| Crystal | Space group | System | Theory | Remark | Result |
|---|---|---|---|---|---|
| α-cristobalite SiO₂(101) slab terminated by 2.4 Me3SiO and 2.4 OH groups per nm² of surface | - | surface Si atom (bonded to H, O and 2 C, and to B of the adsorbate; 1.5 Å below the adsorbate-free surface's top heavy atom) beside reacted BH3 (turned into CH6B (with CH3 from the slab, on Si)), areal coverage of 0.61 per square nanometer | r2SCAN+rVV10 | one of several forms of this termination; other products may be lower | r(Si-H) 1.63 Å; r(Si-O) 1.67 Å; r(Si-C) 1.85 Å; Si–B bond length to the adsorbate 2.27 Å |
| Mo (molybdenum) | #229 | randomly distributed Zn_Mo substitutional defects, defect-to-lattice-site ratio 12.0:100, frozen ions, orientationally averaged | r2SCAN + Kubo-Greenwood on PBEsol geometries | - | residual resistivity ρ0 69.4 μΩ cm; ρ_res/c (c = defect concentration) 5.8 μΩ cm per % of sites |
| amorphous InGaZnO₄ generated with a cooling rate of 270 K/ps | - | mean spectrum of 8 random O atoms, quenched structure 8, no defects, broadening of 1 eV, energy axis shifted so the ZnO peak matches experiment | r2SCAN with half a core hole | not checked against measurements; a learned potential made the glass | O K-edge σ_abs at peak 1 of 2 0.98 Mb; maximum cross-section σ_max of O K-edge absorption peak 2 of 2 0.94 Mb |
| amorphous mixed oxide of indium, gallium and zinc in the atomic proportions 1:3:6 | - | Zn atom (bonded to 4 O; 3.07 Å from the defect) at an O vacancy holding one H (charge -1; as H on metal; the missing O was bonded to 4 Zn; nearest metals Zn at 1.6 Å, Zn at 1.8 Å, Zn at 1.8 Å, Zn at 2.3 Å and Zn at 3.1 Å) | LAK on r2SCAN geometries | such values missed their lab check; a learned potential made the glass; metals trap two of the electrons, and in HSE06 such forms are almost never as stable as charge +1 | zinc-67 quadrupolar coupling C_Q 18.3 MHz |